Relaxed structures from a DFT study of Rh(CH2CHCHCH2)Cp adsorbed on Rh(111) precovered with 5.7 NH per nm²

They can include metastable forms and reference structures, such as a clean host or a free molecule. Learned potentials proposed many of the starting structures, and made any amorphous part.

A slab (C9H20N9Rh101), relaxed in rev-vdW-DF2 with the first 50 atoms held:
139
Lattice="13.4753 0 0 -6.7377 11.67 0 0 0 27.5" pbc="T T F"
Rh 0 1.556 6
Rh 2.695 1.556 6
Rh 5.39 1.556 6
Rh 8.085 1.556 6
Rh 10.78 1.556 6
Rh -1.347 3.89 6
Rh 1.348 3.89 6
Rh 4.043 3.89 6
Rh 6.738 3.89 6
Rh 9.433 3.89 6
Rh -2.695 6.224 6
Rh 0 6.224 6
Rh 2.695 6.224 6
Rh 5.39 6.224 6
Rh 8.085 6.224 6
Rh -4.043 8.558 6
Rh -1.347 8.558 6
Rh 1.348 8.558 6
Rh 4.043 8.558 6
Rh 6.738 8.558 6
Rh -5.39 10.892 6
Rh -2.695 10.892 6
Rh 0 10.892 6
Rh 2.695 10.892 6
Rh 5.39 10.892 6
Rh 1.348 0.778 8.2
Rh 4.043 0.778 8.2
Rh 6.738 0.778 8.2
Rh 9.433 0.778 8.2
Rh 12.128 0.778 8.2
Rh 0 3.112 8.2
Rh 2.695 3.112 8.2
Rh 5.39 3.112 8.2
Rh 8.085 3.112 8.2
Rh 10.78 3.112 8.2
Rh -1.347 5.446 8.2
Rh 1.348 5.446 8.2
Rh 4.043 5.446 8.2
Rh 6.738 5.446 8.2
Rh 9.433 5.446 8.2
Rh -2.695 7.78 8.2
Rh 0 7.78 8.2
Rh 2.695 7.78 8.2
Rh 5.39 7.78 8.2
Rh 8.085 7.78 8.2
Rh -4.043 10.114 8.2
Rh -1.347 10.114 8.2
Rh 1.348 10.114 8.2
Rh 4.043 10.114 8.2
Rh 6.738 10.114 8.2
Rh 2.698 0.001 10.335
Rh 8.077 4.671 10.338
Rh 5.387 0.005 10.392
Rh 8.101 0.002 10.362
Rh 10.792 0.01 10.38
Rh 1.356 2.316 10.397
Rh 4.044 2.337 10.383
Rh 6.74 2.336 10.372
Rh 9.455 2.332 10.418
Rh 12.12 2.321 10.357
Rh 0.001 4.661 10.358
Rh 2.692 4.662 10.377
Rh 5.391 4.672 10.399
Rh 10.751 4.677 10.351
Rh -1.343 7.005 10.37
Rh 1.347 7.006 10.359
Rh 4.035 7.012 10.374
Rh 6.73 6.999 10.365
Rh 9.416 6.997 10.362
Rh -5.386 9.333 10.374
Rh -2.696 9.34 10.368
Rh -0.009 9.341 10.376
Rh 2.678 9.335 10.395
Rh 5.393 9.333 10.372
Rh 6.719 11.64 10.371
Rh -0.006 1.534 12.493
Rh 1.244 3.834 12.546
Rh -1.383 3.964 12.485
Rh 4.045 8.613 12.5
Rh 8.124 1.557 12.569
Rh 6.791 3.901 12.565
Rh 9.485 3.888 12.59
Rh -2.67 6.226 12.616
Rh 0.008 6.18 12.585
Rh -4.04 8.53 12.583
Rh 6.751 8.601 12.57
Rh -5.426 10.86 12.569
Rh -2.742 10.902 12.575
Rh 2.766 10.937 12.566
Rh 2.653 1.559 12.743
Rh 5.412 1.601 12.707
Rh 4.027 3.903 12.688
Rh 2.707 6.226 12.678
Rh 8.076 6.223 12.745
Rh 5.394 6.271 12.715
Rh -1.377 8.589 12.717
Rh 1.354 8.566 12.709
Rh 0.013 10.944 12.674
Rh 10.798 1.607 12.837
Rh 5.427 10.89 12.757
N 8.142 4.553 13.848
N -4.112 11.55 13.838
N 6.827 0.851 13.888
N 4.041 2.37 13.91
N 4.049 5.461 13.912
N 1.31 6.929 13.863
N 6.731 7.161 13.89
N -2.759 7.744 13.875
N -0.011 9.409 13.884
Rh -0.765 2.669 14.609
C 3.206 11.131 14.602
C 4.446 10.333 14.656
C 10.366 0.873 14.822
H 6.846 0.848 14.916
H 4.062 2.367 14.939
H 8.107 4.505 14.874
H 4.028 5.471 14.941
H 1.284 6.943 14.892
H 6.739 7.185 14.918
H -2.834 7.721 14.898
H 4.447 9.257 14.867
H -0.017 9.399 14.914
C 5.565 11.2 14.903
H -4.08 11.501 14.865
H 2.296 10.753 15.091
C 11.774 0.868 15.309
H 9.655 1.56 15.293
H 1.496 4.236 15.302
H 6.524 10.836 15.276
H -0.694 5.384 15.385
C 0.666 3.737 15.814
H 1.667 1.828 15.911
C -0.601 4.414 15.883
H 10.751 4.184 16.142
C 0.755 2.367 16.177
C -1.751 3.722 16.32
H 11.873 1.03 16.399
H 0.218 1.978 17.045
H -1.708 3.008 17.146

A slab (C9H20N9Rh101), relaxed in rev-vdW-DF2 with the first 50 atoms held:
139
Lattice="13.4753 0 0 -6.7377 11.67 0 0 0 27.5" pbc="T T F"
Rh 0 1.556 6
Rh 2.695 1.556 6
Rh 5.39 1.556 6
Rh 8.085 1.556 6
Rh 10.78 1.556 6
Rh -1.347 3.89 6
Rh 1.348 3.89 6
Rh 4.043 3.89 6
Rh 6.738 3.89 6
Rh 9.433 3.89 6
Rh -2.695 6.224 6
Rh 0 6.224 6
Rh 2.695 6.224 6
Rh 5.39 6.224 6
Rh 8.085 6.224 6
Rh -4.043 8.558 6
Rh -1.347 8.558 6
Rh 1.348 8.558 6
Rh 4.043 8.558 6
Rh 6.738 8.558 6
Rh -5.39 10.892 6
Rh -2.695 10.892 6
Rh 0 10.892 6
Rh 2.695 10.892 6
Rh 5.39 10.892 6
Rh 1.348 0.778 8.2
Rh 4.043 0.778 8.2
Rh 6.738 0.778 8.2
Rh 9.433 0.778 8.2
Rh 12.128 0.778 8.2
Rh 0 3.112 8.2
Rh 2.695 3.112 8.2
Rh 5.39 3.112 8.2
Rh 8.085 3.112 8.2
Rh 10.78 3.112 8.2
Rh -1.347 5.446 8.2
Rh 1.348 5.446 8.2
Rh 4.043 5.446 8.2
Rh 6.738 5.446 8.2
Rh 9.433 5.446 8.2
Rh -2.695 7.78 8.2
Rh 0 7.78 8.2
Rh 2.695 7.78 8.2
Rh 5.39 7.78 8.2
Rh 8.085 7.78 8.2
Rh -4.043 10.114 8.2
Rh -1.347 10.114 8.2
Rh 1.348 10.114 8.2
Rh 4.043 10.114 8.2
Rh 6.738 10.114 8.2
Rh 5.395 4.667 10.35
Rh 5.389 9.332 10.335
Rh -4.044 11.667 10.347
Rh 5.388 0.006 10.407
Rh 8.076 0.005 10.357
Rh 13.467 0.001 10.376
Rh -1.341 2.34 10.4
Rh 1.337 2.337 10.405
Rh 4.047 2.34 10.367
Rh 6.737 2.333 10.369
Rh 9.435 2.325 10.351
Rh -2.689 4.672 10.355
Rh 0.001 4.656 10.4
Rh 2.675 4.666 10.379
Rh 8.084 4.671 10.379
Rh -1.329 7.011 10.358
Rh 1.348 7.002 10.365
Rh 4.035 7.009 10.389
Rh 6.735 6.999 10.393
Rh 9.431 7 10.379
Rh -2.699 9.338 10.361
Rh -0.011 9.329 10.366
Rh 2.696 9.337 10.404
Rh 8.086 9.329 10.375
Rh 4.038 11.665 10.375
Rh 2.728 1.546 12.542
Rh 10.775 1.574 12.547
Rh 9.45 3.943 12.505
Rh -2.654 6.174 12.543
Rh -5.41 10.909 12.485
Rh 4.013 3.937 12.565
Rh 6.765 3.918 12.588
Rh -0.044 6.212 12.579
Rh 5.378 6.173 12.595
Rh -1.407 8.533 12.552
Rh 4.075 8.592 12.573
Rh 0.02 10.863 12.569
Rh 5.407 10.888 12.587
Rh 0.001 1.501 12.681
Rh 5.396 1.58 12.707
Rh 8.091 1.616 12.727
Rh 1.322 3.82 12.727
Rh -1.367 3.866 12.675
Rh 2.689 6.231 12.729
Rh 8.084 6.178 12.687
Rh -4.052 8.546 12.719
Rh 1.339 8.548 12.676
Rh 6.707 8.549 12.704
Rh -2.693 10.877 12.724
Rh 2.694 10.92 12.74
N 3.988 0.812 13.888
N 9.52 0.885 13.892
N 6.72 2.456 13.896
N 4.085 5.413 13.886
N 1.239 6.978 13.862
N 8.047 7.737 13.884
N -2.634 9.277 13.9
N 5.335 9.392 13.874
N 1.273 10.106 13.881
C 0.768 1.666 14.722
C -0.634 1.957 14.725
C 1.499 2.951 14.742
C -0.821 3.418 14.7
Rh 9.766 5.225 14.685
C 0.527 4 14.764
H 3.946 0.838 14.916
H 9.548 0.895 14.92
H 6.716 2.5 14.923
H 4.145 5.377 14.911
H 1.218 7.016 14.89
H 8.03 7.723 14.91
H -2.588 9.241 14.927
H 5.287 9.417 14.901
H 1.24 10.142 14.908
H 1.206 0.729 15.069
H 12.073 1.266 15.07
H 2.518 3.043 15.118
H -1.649 3.877 15.244
H 0.706 4.996 15.161
H 8.672 2.877 15.897
C 9.282 3.736 16.184
H -2.14 7.08 16.258
H 7.536 5.046 16.41
C -2.67 6.132 16.379
C 8.626 4.961 16.462
C 9.405 6.165 16.577
H 10.229 3.476 16.668
H 8.876 7.122 16.65
H -2.055 5.32 16.781

A slab (C9H20N9Rh101), relaxed in rev-vdW-DF2 with the first 50 atoms held:
139
Lattice="13.4753 0 0 -6.7377 11.67 0 0 0 27.5" pbc="T T F"
Rh 0 1.556 6
Rh 2.695 1.556 6
Rh 5.39 1.556 6
Rh 8.085 1.556 6
Rh 10.78 1.556 6
Rh -1.347 3.89 6
Rh 1.348 3.89 6
Rh 4.043 3.89 6
Rh 6.738 3.89 6
Rh 9.433 3.89 6
Rh -2.695 6.224 6
Rh 0 6.224 6
Rh 2.695 6.224 6
Rh 5.39 6.224 6
Rh 8.085 6.224 6
Rh -4.043 8.558 6
Rh -1.347 8.558 6
Rh 1.348 8.558 6
Rh 4.043 8.558 6
Rh 6.738 8.558 6
Rh -5.39 10.892 6
Rh -2.695 10.892 6
Rh 0 10.892 6
Rh 2.695 10.892 6
Rh 5.39 10.892 6
Rh 1.348 0.778 8.2
Rh 4.043 0.778 8.2
Rh 6.738 0.778 8.2
Rh 9.433 0.778 8.2
Rh 12.128 0.778 8.2
Rh 0 3.112 8.2
Rh 2.695 3.112 8.2
Rh 5.39 3.112 8.2
Rh 8.085 3.112 8.2
Rh 10.78 3.112 8.2
Rh -1.347 5.446 8.2
Rh 1.348 5.446 8.2
Rh 4.043 5.446 8.2
Rh 6.738 5.446 8.2
Rh 9.433 5.446 8.2
Rh -2.695 7.78 8.2
Rh 0 7.78 8.2
Rh 2.695 7.78 8.2
Rh 5.39 7.78 8.2
Rh 8.085 7.78 8.2
Rh -4.043 10.114 8.2
Rh -1.347 10.114 8.2
Rh 1.348 10.114 8.2
Rh 4.043 10.114 8.2
Rh 6.738 10.114 8.2
Rh 8.076 4.67 10.337
Rh 10.751 4.672 10.347
Rh 1.35 7.007 10.346
Rh 2.699 0 10.364
Rh 5.385 0.007 10.378
Rh 10.789 0.009 10.388
Rh 1.357 2.32 10.399
Rh 4.042 2.334 10.386
Rh 6.74 2.336 10.371
Rh 9.456 2.328 10.409
Rh 12.122 2.32 10.354
Rh 0.003 4.668 10.364
Rh 2.69 4.666 10.384
Rh 5.387 4.671 10.398
Rh -1.344 7.008 10.378
Rh 4.036 7.009 10.377
Rh 6.729 6.998 10.366
Rh 9.414 6.994 10.358
Rh -5.383 9.336 10.375
Rh -2.7 9.338 10.356
Rh -0.005 9.342 10.407
Rh 2.69 9.341 10.37
Rh 5.396 9.333 10.368
Rh 6.72 11.637 10.372
Rh 1.353 11.667 10.371
Rh -0.007 1.534 12.495
Rh 8.133 1.554 12.543
Rh -1.38 3.956 12.478
Rh 4.044 8.616 12.488
Rh 1.242 3.84 12.551
Rh 6.788 3.895 12.563
Rh 9.481 3.878 12.587
Rh -2.683 6.193 12.582
Rh 0.01 6.21 12.596
Rh -4.062 8.514 12.589
Rh 1.362 8.572 12.588
Rh 6.751 8.601 12.572
Rh -5.423 10.861 12.557
Rh 2.732 10.911 12.58
Rh 2.659 1.564 12.728
Rh 5.418 1.62 12.716
Rh 4.015 3.925 12.69
Rh 2.666 6.247 12.718
Rh 8.063 6.213 12.748
Rh 5.375 6.273 12.717
Rh -1.365 8.536 12.722
Rh -2.719 10.887 12.715
Rh 0.05 10.912 12.737
Rh 5.419 10.891 12.746
Rh 10.799 1.594 12.831
N 8.137 4.542 13.848
N -2.781 7.681 13.848
N 6.861 0.881 13.878
N 4.032 2.386 13.907
N 4.024 5.479 13.922
N 1.265 7.071 13.869
N 6.717 7.157 13.889
N -1.329 10.116 13.891
N -4.181 11.594 13.868
Rh -0.789 2.671 14.609
C 4.44 10.32 14.648
C 3.197 11.111 14.611
C 10.356 0.856 14.818
H 6.891 0.894 14.907
H 4.038 2.383 14.936
H 8.098 4.493 14.875
H 1.218 7.111 14.896
H 6.722 7.184 14.917
H -2.834 7.679 14.874
H 4.447 9.243 14.857
H -1.341 10.112 14.92
C 5.559 11.188 14.89
H -4.201 11.586 14.897
H 4.021 5.48 14.951
H 2.295 10.73 15.109
C 11.767 0.855 15.301
H 9.647 1.544 15.288
H 1.415 4.312 15.323
H 6.52 10.826 15.259
H -0.806 5.393 15.369
C 0.594 3.789 15.827
C -0.692 4.428 15.873
H 1.656 1.916 15.955
H 10.663 4.129 16.098
C 0.72 2.425 16.2
C -1.826 3.701 16.295
H 11.869 1.014 16.391
H 0.182 2.024 17.062
H 11.701 2.996 17.128

A slab (C9H20N9Rh101), relaxed in rev-vdW-DF2 with the first 50 atoms held:
139
Lattice="13.4753 0 0 -6.7377 11.67 0 0 0 27.5" pbc="T T F"
Rh 0 1.556 6
Rh 2.695 1.556 6
Rh 5.39 1.556 6
Rh 8.085 1.556 6
Rh 10.78 1.556 6
Rh -1.347 3.89 6
Rh 1.348 3.89 6
Rh 4.043 3.89 6
Rh 6.738 3.89 6
Rh 9.433 3.89 6
Rh -2.695 6.224 6
Rh 0 6.224 6
Rh 2.695 6.224 6
Rh 5.39 6.224 6
Rh 8.085 6.224 6
Rh -4.043 8.558 6
Rh -1.347 8.558 6
Rh 1.348 8.558 6
Rh 4.043 8.558 6
Rh 6.738 8.558 6
Rh -5.39 10.892 6
Rh -2.695 10.892 6
Rh 0 10.892 6
Rh 2.695 10.892 6
Rh 5.39 10.892 6
Rh 1.348 0.778 8.2
Rh 4.043 0.778 8.2
Rh 6.738 0.778 8.2
Rh 9.433 0.778 8.2
Rh 12.128 0.778 8.2
Rh 0 3.112 8.2
Rh 2.695 3.112 8.2
Rh 5.39 3.112 8.2
Rh 8.085 3.112 8.2
Rh 10.78 3.112 8.2
Rh -1.347 5.446 8.2
Rh 1.348 5.446 8.2
Rh 4.043 5.446 8.2
Rh 6.738 5.446 8.2
Rh 9.433 5.446 8.2
Rh -2.695 7.78 8.2
Rh 0 7.78 8.2
Rh 2.695 7.78 8.2
Rh 5.39 7.78 8.2
Rh 8.085 7.78 8.2
Rh -4.043 10.114 8.2
Rh -1.347 10.114 8.2
Rh 1.348 10.114 8.2
Rh 4.043 10.114 8.2
Rh 6.738 10.114 8.2
Rh 8.075 4.668 10.321
Rh 10.747 4.675 10.348
Rh -4.044 11.668 10.335
Rh 5.385 -0.001 10.393
Rh 10.789 0.007 10.388
Rh 1.353 2.313 10.398
Rh 4.044 2.334 10.375
Rh 6.739 2.337 10.377
Rh 9.449 2.333 10.418
Rh 12.118 2.323 10.356
Rh 0.002 4.664 10.356
Rh 2.693 4.661 10.375
Rh 5.386 4.67 10.396
Rh -1.343 7.007 10.364
Rh 1.35 7.008 10.361
Rh 4.033 7.012 10.357
Rh 6.73 6.996 10.383
Rh 9.42 7.002 10.351
Rh -5.391 9.341 10.373
Rh -2.698 9.339 10.374
Rh 0 9.34 10.379
Rh 2.685 9.331 10.433
Rh 5.389 9.343 10.366
Rh 6.715 11.641 10.379
Rh 1.368 11.665 10.37
Rh -0.009 1.542 12.499
Rh 1.24 3.832 12.548
Rh -1.391 3.984 12.474
Rh 8.113 1.562 12.571
Rh 6.783 3.923 12.576
Rh 9.461 3.909 12.599
Rh -2.667 6.233 12.603
Rh 0.006 6.188 12.588
Rh 8.081 6.214 12.612
Rh -4.09 8.51 12.601
Rh 4.087 8.592 12.597
Rh 6.785 8.578 12.593
Rh -5.446 10.846 12.567
Rh -2.75 10.889 12.571
Rh 2.774 10.95 12.581
Rh 2.642 1.54 12.743
Rh 5.409 1.585 12.7
Rh 4.021 3.857 12.662
Rh 2.686 6.198 12.676
Rh 5.395 6.224 12.697
Rh -1.384 8.583 12.707
Rh 1.367 8.568 12.716
Rh 0.009 10.937 12.673
Rh 10.793 1.646 12.816
Rh 5.411 10.947 12.818
N 8.119 4.662 13.836
N 5.469 7.837 13.833
N -4.127 11.526 13.835
N 6.822 0.847 13.888
N 4.035 2.345 13.907
N 4.032 5.4 13.883
N 1.315 6.935 13.865
N -2.775 7.742 13.87
N -0.016 9.401 13.882
Rh -0.711 2.764 14.597
C 3.142 11.317 14.634
C 4.353 10.501 14.746
C 10.327 1.052 14.82
H 6.834 0.849 14.917
H 4.06 2.355 14.936
H 8.103 4.673 14.863
H 4.031 5.42 14.912
H 1.294 6.941 14.895
H -2.829 7.707 14.894
H 5.477 7.819 14.861
H -0.027 9.399 14.912
H -4.098 11.47 14.861
H 4.293 9.45 15.015
C 5.497 11.339 14.953
H 2.205 10.972 15.093
C 11.734 1.03 15.316
H 9.63 1.774 15.259
H 1.598 4.238 15.316
H -0.544 5.474 15.362
H 6.441 10.964 15.356
C 0.743 3.775 15.821
H 1.675 1.834 15.948
C -0.495 4.505 15.868
H 10.844 4.365 16.091
C 0.779 2.408 16.196
C -1.68 3.865 16.289
H 11.822 1.213 16.403
H 0.21 2.042 17.053
H -1.681 3.155 17.119

A slab (C9H20N9Rh101), relaxed in rev-vdW-DF2 with the first 50 atoms held:
139
Lattice="13.4753 0 0 -6.7377 11.67 0 0 0 27.5" pbc="T T F"
Rh 0 1.556 6
Rh 2.695 1.556 6
Rh 5.39 1.556 6
Rh 8.085 1.556 6
Rh 10.78 1.556 6
Rh -1.347 3.89 6
Rh 1.348 3.89 6
Rh 4.043 3.89 6
Rh 6.738 3.89 6
Rh 9.433 3.89 6
Rh -2.695 6.224 6
Rh 0 6.224 6
Rh 2.695 6.224 6
Rh 5.39 6.224 6
Rh 8.085 6.224 6
Rh -4.043 8.558 6
Rh -1.347 8.558 6
Rh 1.348 8.558 6
Rh 4.043 8.558 6
Rh 6.738 8.558 6
Rh -5.39 10.892 6
Rh -2.695 10.892 6
Rh 0 10.892 6
Rh 2.695 10.892 6
Rh 5.39 10.892 6
Rh 1.348 0.778 8.2
Rh 4.043 0.778 8.2
Rh 6.738 0.778 8.2
Rh 9.433 0.778 8.2
Rh 12.128 0.778 8.2
Rh 0 3.112 8.2
Rh 2.695 3.112 8.2
Rh 5.39 3.112 8.2
Rh 8.085 3.112 8.2
Rh 10.78 3.112 8.2
Rh -1.347 5.446 8.2
Rh 1.348 5.446 8.2
Rh 4.043 5.446 8.2
Rh 6.738 5.446 8.2
Rh 9.433 5.446 8.2
Rh -2.695 7.78 8.2
Rh 0 7.78 8.2
Rh 2.695 7.78 8.2
Rh 5.39 7.78 8.2
Rh 8.085 7.78 8.2
Rh -4.043 10.114 8.2
Rh -1.347 10.114 8.2
Rh 1.348 10.114 8.2
Rh 4.043 10.114 8.2
Rh 6.738 10.114 8.2
Rh 0 0.001 10.333
Rh 2.682 0.007 10.382
Rh 5.388 0.009 10.367
Rh 8.088 0.001 10.383
Rh 10.783 0.001 10.364
Rh 1.342 2.329 10.361
Rh 4.049 2.337 10.365
Rh 6.74 2.334 10.352
Rh 9.431 2.334 10.358
Rh 12.127 2.329 10.389
Rh -2.694 4.671 10.365
Rh -0.002 4.668 10.385
Rh 2.69 4.676 10.363
Rh 5.388 4.664 10.386
Rh 8.084 4.666 10.371
Rh -4.041 7.006 10.355
Rh -1.347 7.002 10.394
Rh 1.339 7.003 10.353
Rh 4.035 7.001 10.37
Rh 6.739 6.997 10.364
Rh -2.714 9.338 10.368
Rh 0.007 9.332 10.354
Rh 2.691 9.333 10.386
Rh 5.389 9.341 10.355
Rh 8.077 9.34 10.398
Rh 9.423 3.903 12.5
Rh -0.038 1.581 12.608
Rh 2.75 1.559 12.619
Rh 5.409 1.586 12.606
Rh 10.757 1.601 12.615
Rh 1.358 3.835 12.605
Rh -1.341 3.86 12.611
Rh 4.023 3.958 12.617
Rh 6.725 3.954 12.601
Rh 2.676 6.245 12.605
Rh 5.371 6.22 12.628
Rh 8.086 6.193 12.622
Rh 6.712 8.546 12.594
Rh -4.092 8.569 12.62
Rh -1.359 8.628 12.573
Rh 1.382 8.59 12.6
Rh 4.056 8.62 12.619
Rh -5.35 10.892 12.613
Rh -2.728 10.935 12.643
Rh -0.015 10.862 12.591
Rh 2.699 10.882 12.623
Rh 5.399 10.912 12.605
Rh 8.074 1.563 12.73
Rh -2.696 6.24 12.717
Rh -0.001 6.234 12.715
N 0.021 0.011 13.805
N 2.716 3.113 13.848
N 5.371 7.789 13.845
N -1.368 10.148 13.83
N 9.489 0.755 13.873
N 6.675 2.433 13.854
N -1.356 5.36 13.893
N 9.353 7.04 13.864
N 1.409 7.074 13.856
H -0.006 0.018 14.831
H 9.524 0.741 14.899
H 6.614 2.459 14.88
H 2.696 3.12 14.874
H -1.365 5.333 14.92
H 1.476 7.117 14.882
H 9.312 7.056 14.891
H 5.388 7.808 14.87
H -1.285 10.111 14.868
H -1.589 7.69 15.277
H 1.155 10.555 15.418
H 6.388 0.256 15.617
H -3.458 9.419 16.16
C -1.75 7.977 16.316
H 1.903 9.155 16.322
C 1.238 10.022 16.372
C 5.947 0.143 16.613
H 4.997 0.668 16.741
C -2.736 8.894 16.786
Rh -0.728 9.735 17.198
H -0.153 6.849 17.44
C -0.986 7.55 17.46
C 1.112 10.687 17.631
C 0.038 11.625 17.763
C -2.611 8.999 18.217
H 1.696 10.399 18.509
C -1.546 8.151 18.63
H 6.536 0.383 18.739
H -3.234 9.61 18.865
H -1.199 8.006 19.65

A slab (C9H20N9Rh101), relaxed in rev-vdW-DF2 with the first 50 atoms held:
139
Lattice="13.4753 0 0 -6.7377 11.67 0 0 0 27.5" pbc="T T F"
Rh 0 1.556 6
Rh 2.695 1.556 6
Rh 5.39 1.556 6
Rh 8.085 1.556 6
Rh 10.78 1.556 6
Rh -1.347 3.89 6
Rh 1.348 3.89 6
Rh 4.043 3.89 6
Rh 6.738 3.89 6
Rh 9.433 3.89 6
Rh -2.695 6.224 6
Rh 0 6.224 6
Rh 2.695 6.224 6
Rh 5.39 6.224 6
Rh 8.085 6.224 6
Rh -4.043 8.558 6
Rh -1.347 8.558 6
Rh 1.348 8.558 6
Rh 4.043 8.558 6
Rh 6.738 8.558 6
Rh -5.39 10.892 6
Rh -2.695 10.892 6
Rh 0 10.892 6
Rh 2.695 10.892 6
Rh 5.39 10.892 6
Rh 1.348 0.778 8.2
Rh 4.043 0.778 8.2
Rh 6.738 0.778 8.2
Rh 9.433 0.778 8.2
Rh 12.128 0.778 8.2
Rh 0 3.112 8.2
Rh 2.695 3.112 8.2
Rh 5.39 3.112 8.2
Rh 8.085 3.112 8.2
Rh 10.78 3.112 8.2
Rh -1.347 5.446 8.2
Rh 1.348 5.446 8.2
Rh 4.043 5.446 8.2
Rh 6.738 5.446 8.2
Rh 9.433 5.446 8.2
Rh -2.695 7.78 8.2
Rh 0 7.78 8.2
Rh 2.695 7.78 8.2
Rh 5.39 7.78 8.2
Rh 8.085 7.78 8.2
Rh -4.043 10.114 8.2
Rh -1.347 10.114 8.2
Rh 1.348 10.114 8.2
Rh 4.043 10.114 8.2
Rh 6.738 10.114 8.2
Rh 9.431 2.317 10.348
Rh 0 0.005 10.378
Rh 5.396 0.006 10.36
Rh -1.344 2.34 10.398
Rh 1.335 2.334 10.396
Rh 4.042 2.341 10.364
Rh 6.734 2.333 10.368
Rh -2.69 4.676 10.367
Rh -0.003 4.653 10.392
Rh 2.68 4.663 10.353
Rh 5.399 4.674 10.382
Rh 8.086 4.668 10.354
Rh -4.045 7.013 10.367
Rh -1.331 7.013 10.353
Rh 1.356 6.999 10.375
Rh 4.038 7.009 10.368
Rh 6.725 7.003 10.39
Rh -2.694 9.338 10.409
Rh 0.013 9.336 10.366
Rh 2.691 9.335 10.385
Rh 5.391 9.336 10.378
Rh 8.084 9.333 10.351
Rh -4.043 11.666 10.365
Rh 1.347 11.668 10.411
Rh 4.038 11.665 10.358
Rh 2.693 1.56 12.521
Rh 4.012 3.916 12.536
Rh 9.463 3.943 12.537
Rh -0.017 6.196 12.537
Rh 8.095 6.174 12.529
Rh 5.411 10.935 12.498
Rh 10.752 1.574 12.567
Rh -1.366 3.885 12.61
Rh 6.782 3.915 12.59
Rh -2.734 6.223 12.555
Rh 2.683 6.162 12.592
Rh -4.045 8.533 12.603
Rh -5.411 10.886 12.577
Rh -0.032 10.869 12.584
Rh -0.014 1.527 12.704
Rh 5.383 1.623 12.71
Rh 8.076 1.572 12.714
Rh 1.311 3.863 12.703
Rh -1.375 8.496 12.743
Rh 1.386 8.509 12.713
Rh 4.056 8.592 12.705
Rh 6.775 8.564 12.701
Rh -2.711 10.918 12.718
Rh 2.689 10.892 12.713
Rh 5.417 6.196 12.769
N 9.489 0.827 13.893
N 3.95 0.884 13.877
N 6.742 2.45 13.895
N 3.964 5.357 13.867
N 0.02 7.633 13.878
N 5.427 7.823 13.909
N 2.7 9.338 13.932
N -5.306 9.39 13.86
N -1.324 10.119 13.864
Rh 9.495 5.428 14.639
C -0.704 2.119 14.732
C 1.438 3.086 14.745
C -0.875 3.582 14.669
C 0.483 4.152 14.731
C 0.694 1.81 14.751
H 3.92 0.887 14.906
H 9.514 0.857 14.921
H 6.721 2.492 14.922
H 3.912 5.34 14.894
H 0.001 7.6 14.906
H 5.425 7.84 14.938
H -5.259 9.429 14.887
H -1.286 10.162 14.891
H 2.709 9.333 14.961
H 1.117 0.88 15.131
H 11.99 1.448 15.086
H 2.459 3.17 15.121
H 0.682 5.163 15.084
H -1.712 4.071 15.18
H -2.84 7.678 16.002
H 8.522 3.14 16.097
H 7.117 5.204 16.144
H 8.161 7.428 16.109
C -3.257 6.698 16.246
C 9.002 4.103 16.288
C 8.194 5.265 16.325
C 8.809 6.567 16.3
H -2.597 6.043 16.824
H 9.938 4.038 16.852
